Ti3NbHf2C6 (C2/m), neutral carbon monovacancy (next to 2 Hf, 1 Nb and 3 Ti), 24 atoms per supercell by DFT (PBE) => average outward breathing displacement of the defect's nearest neighbours 0.072 Å, maximum host-atom displacement Δr_max 0.126 Å
Sc4Se3Te3 (P1), neutral tellurium monovacancy (site 1 of 2), 30 atoms per supercell by DFT (PBEsol) => average outward breathing displacement of the defect's nearest neighbours 0.033 Å, maximum host-atom displacement Δr_max 1.212 Å
Ge7Si3 (R3m), neutral silicon monovacancy (site 2 of 3), 30 atoms per supercell by DFT (PBE) => average outward breathing displacement of the defect's nearest neighbours -0.283 Å, maximum host-atom displacement Δr_max 0.431 Å
YSc2Al2N5 (R3m), neutral Sc vacancy (site 1 of 2), 40-atom cell by DFT (PBEsol) => average outward breathing displacement of the defect's nearest neighbours 0.125 Å, maximum host-atom displacement Δr_max 0.131 Å
MnCrO4 (Cmmm), neutral chromium monovacancy, 24 atoms per supercell by DFT (PBEsol) => average outward breathing displacement of the defect's nearest neighbours 0.123 Å, maximum host-atom displacement Δr_max 0.179 Å
SnNi2Sc2 (P4/mbm), neutral tin monovacancy, 30 atoms per supercell by DFT (PBEsol) => average outward breathing displacement of the defect's nearest neighbours 0.008 Å, maximum host-atom displacement Δr_max 0.134 Å
GeBiSbTe4 (R3m), neutral antimony monovacancy, 28 atoms per supercell by rev-vdW-DF2 => average outward breathing displacement of the defect's nearest neighbours -0.042 Å, maximum host-atom displacement Δr_max 0.291 Å
Zr3Hf3CN5 (P2/m), neutral antisite hafnium on the zirconium sublattice (next to 6 N), 24 atoms per supercell by DFT (PBEsol) => average outward breathing displacement of the defect's nearest neighbours -0.035 Å, maximum host-atom displacement Δr_max 0.035 Å